Calculated properties

Crystal; Space group; Case; Theory; Result
TiTaRu2; P4/mmm; -; PBEsol; "elastic stiffness coefficient c13 218.8 GPa; elastic stiffness coefficient c33 323.2 GPa; elastic stiffness coefficient c44 93.88 GPa; direction-averaged Drude plasma frequency 4.803 eV; ħω_p,ab 4.711 eV; c-axis Drude plasma frequency 4.982 eV"
HfWC; P3m1; -; PBEsol; "elastic stiffness coefficient c13 141.5 GPa; elastic stiffness coefficient c33 470.3 GPa; elastic stiffness coefficient c44 103.5 GPa; direction-averaged Drude plasma frequency 1.609 eV; ħω_p,ab 1.570 eV; c-axis Drude plasma frequency 1.685 eV"
HfMoN; P3m1; -; PBEsol; "elastic stiffness coefficient c13 150.1 GPa; elastic stiffness coefficient c33 443.1 GPa; elastic stiffness coefficient c44 103.7 GPa; direction-averaged Drude plasma frequency 4.580 eV; ħω_p,ab 4.466 eV; c-axis Drude plasma frequency 4.799 eV"
In2AlN3; P-3m1; under uniaxial strain of -2.4% in the [0001] direction; PBEsol; "elastic stiffness coefficient c13 118.9 GPa; elastic stiffness coefficient c33 431.3 GPa; elastic stiffness coefficient c44 126.2 GPa; total energy per atom referenced to zero strain 7.834 meV atom⁻¹; uniaxial stress (tension positive) -9.255 GPa; Hill-averaged Poisson ratio 0.261"